DFT results

Calculations on a Zn atom (neighbours O at 1.92, 1.93, 1.99 and 2.01 Å; nearest metal Zn at 3.00 Å; 4.71 Å from the defect) at an O vacancy holding one H (charge 0; as H on metal; the missing O was bonded to 3 In and 1 Ga; nearest metals Ga at 1.9 Å, In at 2.3 Å, In at 2.5 Å, In at 2.8 Å and In at 2.9 Å) in a-InGaZnO4 at a low density of 5.53 g/cm³ with HSE06 on r2SCAN geometries (remark: a learned potential made the glass; this form is never the stable one in HSE06) yield a s contribution to the local spin moment in the PAW sphere of -0.001 electrons, a p spin population ρp inside the atom's PAW sphere of -0.001 electrons and a nd↑ − nd↓ in the atom's PAW sphere of 0.001 electrons.